Simulation summary

(11$\bar{2}$0) Zr$_{2}$S surface (space group P$\bar{3}$m1), film 10.6 angstroms in thickness; PBEsol; work function 3.40 eV